With DFT (PBE), we obtain for a neutral Ta vacancy defect in TaNbO5 [P21/m, no. 11] (calculated in a cell of 28 atoms) (remark: doubtful: the moment doesn't fit the electron count, so bands are partly filled on this k-mesh) a total magnetic moment per cell of 2.875 μ_B and a maximum atom-resolved spin moment of 0.583 μ_B.

With DFT (PBEsol), we obtain for Li4SiO4 [Cmcm, no. 63] a harmonic average of the effective mass of holes over crystal directions of 2.679 m₀.

Calculations on Hg2Mg3S4Se (11-20) [R3m, no. 160] (6.2 Å thick) with RPBE yield a surface energy of 0.37 J m⁻².

With DFT (PBE), we obtain for HfWN2 (11-20) [P-6m2, no. 187] (8.8 Å thick) a work function of 4.21 eV.

Calculations on TiMoGe2 (010) [P-6m2, no. 187] (9.1 Å thick) with DFT (PBE) yield a surface energy of 1.60 J m⁻².

With DFT (PBEsol), we obtain for a (001)-oriented slab of WGeSi (thickness ≈ 12 Å, indexed as {101} in the underlying tetragonal cell) a work function of 4.91 eV.

Calculations on Pd3Pt5Se8 [P1, no. 1] with PET-OMat-S (machine-learned potential) yield a formation energy per atom of -0.32 eV atom⁻¹.

With r2SCAN meta-GGA, we obtain for In2GaP3 [Cm] an electron band mass of 0.09 m₀.

With DFT (PBE), we obtain for a neutral Mg interstitial in MgZn2O3 [P3m1] (under +0.75% of biaxial strain in the (0001) plane ({111} on the underlying cubic axes), 24-atom cell, from the pure elements) a ΔE_f of 1.66 eV.

Calculations on WMoSi4 (010) [Cmmm, no. 65] (11.7 Å thick) with DFT (PBEsol) yield a density of states within about 0.2 eV of the Fermi energy of 0.439 states/eV per atom.

With DFT (PBEsol), we obtain for BeGeAsP [Pm] a density of states within about 0.4 eV of the Fermi energy of 0.071 states/eV per atom.

Calculations on RuPt2NiAl4 [Pmmm, no. 47] with r2SCAN meta-GGA yield a density of states within about 0.4 eV of the Fermi energy of 0.335 states/eV per atom, a polycrystalline shear modulus in the Voigt-Reuss-Hill approximation of 70.89 GPa, an E_VRH of 190.5 GPa, a VRH Poisson's ratio of 0.344, a speed of sound (longitudinal, polycrystalline) of 5.402 km s⁻¹ and a transverse acoustic velocity v_T in polycrystalline form of 2.637 km s⁻¹.

Calculations on MgZn3O4 [Pm-3m, no. 221] with DFT (PBEsol) yield a highest zone-center phonon frequency of the computed cell of 474.6 cm^-1 and an E_mix (ref. MgO and ZnO, both Fm-3m) of -6.230 meV atom⁻¹.

With r2SCAN+D3(BJ)-ATM, we obtain for LaIrP (110) [I41md, no. 109] (5.8 Å thick) (remark: doubtful: it includes the strain energy of another functional's geometry) a surface energy of 1.31 J m⁻².

Calculations on a neutral Ga vacancy defect in GaAl [C2/m, no. 12] (calculated in a cell of 36 atoms) with r2SCAN meta-GGA yield a density of states within about 0.4 eV of the Fermi energy of 0.374 states/eV per atom.

In the lab, Cu2ZnSnSe4 (I-42m) shows a = 5.681, c = 11.34 Å (stannite, 300 K). Calculations on stannite-type Cu2ZnSnSe4 with DFT (PBEsol) yield a lattice parameter along the a axis of 5.666 Å and a c lattice constant of 11.32 Å.

Calculations on the (001) surface of NaSb [P21/c] (16.4 Å film) with HSE06@PBE yield an E_vac − E_CBM of 2.53 eV.

Calculations on W3MoS4Se4 [Pm, no. 6] with HSE06@PBE yield a calculated band gap of 1.27 eV.

Calculations on NaAlAsI (110) [Fmmm, no. 69] (8.8 Å thick) with DFT-LDA yield an ionization potential (IP) of 4.50 eV.

Calculations on the (10-10) surface of MgTe [P63mc] (11.8 Å film) with DFT (PBEsol) yield a surface energy of 0.41 J m⁻².

With DFT (PBEsol), we obtain for a Sc atom occupying a Cr lattice site in rutile-type CrO2 (site fraction 1/8) a density of states within about 0.4 eV of the Fermi energy of 0.364 states/eV per atom, a total magnetic moment per cell of 13 μ_B and a maximum atom-resolved spin moment of 1.697 μ_B.

Experiment gives ZrO2 (monoclinic, P21/c) a mean surface energy of 2.9 J/m² (surface enthalpy, hydrated surface, averaged over facets, calorimetry on nanoparticles). Calculations on anatase-type ZrO2 (110) [I41/amd, no. 141] (5.7 Å thick) with SevenNet-0 (machine-learned potential) yield a surface energy of 1.32 J m⁻².

With DFT (PBEsol), we obtain for CoPt [C2/m] a smallest interatomic separation of 2.536 Å.

With optB88-vdW, we obtain for a neutral Si vacancy (4-fold site) in CeIr2Si2 [P4/nmm] (30-atom cell) a total magnetic moment per cell of 2.532 μ_B and a maximum atom-resolved spin moment of 0.453 μ_B.

With LAK, we obtain for CaMgF4 (010) [Cmmm, no. 65] (10.7 Å thick) a calculated lowest direct bandgap of 6.203 eV.

Experiment gives AuSb2 (Pa-3) a = 6.66 Å (cP12) and a density of 9.91 g/cm³ (aurostibite, calculated from X-ray cell). With DFT (PBEsol), we obtain for pyrite-type AuSb2 a lattice parameter along the a axis of 6.675 Å, a density of 9.839 g/cc, an average nearest-neighbor distance of 2.767 Å and a smallest interatomic separation of 2.767 Å.

Calculations on the (101) surface of Bi2O2Se [I4/mmm] (11.1 Å film) with optB88-vdW yield an E_vac − E_CBM of 3.34 eV.

Calculations on chalcopyrite AgAlSe2 (110) (6.3 Å thick) with DFT (PBEsol) yield an ionization potential (IP) of 5.84 eV.

With DFT (PBEsol), we obtain for HfZrO4 [I41/a] a formation energy per atom of -3.57 eV atom⁻¹.

With DFT (PBE), we obtain for a (10-10) slab of yuanjiangite (AuSn) (3.8 Å thick) a density of states within about 0.2 eV of the Fermi energy of 0.680 states/eV per atom.

With MACE-MPA-0+D3(BJ) (machine-learned potential), we obtain for In3NPAs [Cm] an elastic Debye temperature θ_D of 254.1 K.

Calculations on B2 CoAl [Pm-3m] with revTPSS yield a density of states within about 0.4 eV of the Fermi energy of 0.390 states/eV per atom.